Computed values

[r2SCAN meta-GGA] cubic Y2O3 (Ia-3), vanadium (V, which isn't a vacancy) on Y's site, charge +2, on the Y site with 6 O at 2.25 to 2.33 Å, atom: O with 1 V at 1.77 Å and 3 Y at 2.49 to 2.55 Å, 1.8 Å from the defect: ground-state q_Bader(O) = -1.19 e, Δq_Bader(O) relative to the pristine bulk = 0.28 e